splitting of SiF3CH3* into co-products CH3* and SiF3* on the (110) face of molybdenum
functional: harmonic transition-state theory on RPBE//rev-vdW-DF2
remark: the saddle is mainly another motion than the bond's breaking
log10 of the backward rate constant in site⁻¹ s⁻¹ at 300 °C and unit coverages: -0.7
log10 of the reaction probability per incident gas molecule at 300 °C: -14.2